Calculated properties

## the reaction Ru(C2H5)Cp(CO)2(g) + (CH3)3CNH2(g) → Ru(s) + 5 C2H4(g) + HCN(g) + 2 CO(g)
CCSD(T) with measured sublimation enthalpies results
298 K reaction enthalpy: 5.29 eV

## Mo deposition reaction MoF₅(g) + 5/3 (CH₃)₂NNH₂(g) → Mo(s) + 5/3 CH₃NCH₂(g) + 5/6 N₂(g) + 5 HF(g)
CCSD(T) with measured sublimation enthalpies results
298 K reaction enthalpy: -1.13 eV